Computed values

PET-OMat-S (machine-learned potential) gives the (110) surface of CoNi3Cu2 in P4mm (7.0 Å film) a surface energy of 2.20 J/m². HSE06 gives Y3RhPd2Sn3(10-10) in P-62m (t_film = 13.0 Å) (remark: doubtful: it includes the strain energy of another functional's geometry) a surface energy of 1.34 J/m². PBEsol gives Sc3Se2S2(110) in C2/m (t_film = 7.0 Å) a surface energy of 0.89 J/m². PET-OMAD-S (machine-learned potential) gives the (10-10) surface of Mg3Y3AuCu2 in P-62m (6.4 Å film) a surface energy of 1.12 J/m². HSE12s predicts that the (100) surface of Mg3Rh2Zn4 in C2/m (12.5 Å film) (remark: doubtful: it includes the strain energy of another functional's geometry) has a surface energy of 1.41 J/m². PBEsol predicts that the (010) surface of KTlCu2Cl4 in I222 (11.0 Å film) has a surface energy of 0.16 J/m². r²SCAN gives CaNiSb2(100) in P4/nmm (t_film = 8.6 Å) a surface energy of 0.61 J/m². r²SCAN predicts that HfCoSi(001) in Pnma (t_film = 14.0 Å) has a surface energy of 2.87 J/m². PBEsol predicts that the (001) surface of CrIr3 in Pmmn (9.3 Å film) has a surface energy of 3.29 J/m². r2SCAN+SOC gives the (100) surface of Zr2Ta2WC5 in C2/m (9.2 Å film) (remark: doubtful: it includes the strain energy of another functional's geometry) a surface energy of 3.30 J/m². HSEsol predicts that BeCd3S4(100) in I-42m (t_film = 5.6 Å) (remark: doubtful: it includes the strain energy of another functional's geometry) has a surface energy of 1.19 J/m². vdW-DF-C09 gives BaPtBi3(010) in Pmn2_1 (t_film = 6.5 Å) (remark: doubtful: it includes the strain energy of another functional's geometry) a surface energy of 0.54 J/m². PBEsol+D3(BJ) gives Cs2TlSb(100) in Imm2 (t_film = 13.8 Å) (remark: doubtful: it includes the strain energy of another functional's geometry) a surface energy of 0.46 J/m². MACE-MPA-0 (machine-learned potential) gives the (110) surface of HfSiO4 in I41/amd (4.6 Å film) a surface energy of 1.23 J/m². PET-MAD-S 1.6 (machine-learned potential) gives the (001) surface of TaPt in Cmcm (13.4 Å film) a surface energy of 2.66 J/m². PET-OMat-S (machine-learned potential) gives Cd4ZnS4Se(010) in Imm2 (t_film = 6.1 Å) a surface energy of 0.36 J/m². r2SCAN+rVV10 predicts that Ti5Pd(110) in P4/mmm (t_film = 6.1 Å) has a surface energy of 2.04 J/m². vdW-DF3-opt1 predicts that Ba3Au4(100) in Immm (t_film = 10.9 Å) (remark: doubtful: it includes the strain energy of another functional's geometry) has a surface energy of 0.77 J/m². WC predicts that HgZn4Te5(100) in I-4m2 (t_film = 8.7 Å) (remark: doubtful: it includes the strain energy of another functional's geometry) has a surface energy of 0.34 J/m². optB86b-vdW predicts that the (10-10) surface of Sr2CaO3 in P-3m1 (12.3 Å film) (remark: doubtful: it includes the strain energy of another functional's geometry) has a surface energy of 1.78 J/m². mBEEF gives AgInZrTe3(010) in P2_1/m (t_film = 10.2 Å) (remark: doubtful: it includes the strain energy of another functional's geometry) a surface energy of 0.28 J/m². WC gives BaYPt2P2(11-20) in P-3m1 (t_film = 6.2 Å) (remark: doubtful: it includes the strain energy of another functional's geometry) a surface energy of 1.33 J/m². PBEsol predicts that Ti4SiBi2(101) in I4/mcm (t_film = 6.6 Å) has a surface energy of 1.62 J/m². HSE06 gives CaAgF3(11-20) in R3c (t_film = 11.9 Å) a surface energy of 0.45 J/m². PBEsol predicts that HfSnSe2Te2(100) in C2/m (t_film = 12.4 Å) has a surface energy of 0.07 J/m². PBEsol gives BeTl2SiTe4(100) in I-42m (t_film = 12.5 Å) a surface energy of 0.20 J/m². PBEsol predicts that BaZn2AlSn(100) in I4mm (t_film = 9.2 Å) has a surface energy of 0.83 J/m². r²SCAN predicts that GdCuS2(100) in P2_1/c (t_film = 12.5 Å) has a surface energy of 1.00 J/m². HSE06 predicts that ScBiSe(110) in P4/nmm (t_film = 10.8 Å) (remark: doubtful: it includes the strain energy of another functional's geometry) has a surface energy of 0.34 J/m². vdW-DF-cx predicts that TaIrCo(10-10) in P6_3/mmc (t_film = 3.7 Å) (remark: doubtful: it includes the strain energy of another functional's geometry) has a surface energy of 2.94 J/m². HSE06 gives Zr3Ti3GeSi2(10-10) in P-62m (t_film = 6.1 Å) (remark: doubtful: it includes the strain energy of another functional's geometry) a surface energy of 2.59 J/m². PET-OMat-S (machine-learned potential) predicts that the (010) surface of Ag2CrGaF8 in Cmmm (3.8 Å film) has a surface energy of 0.10 J/m².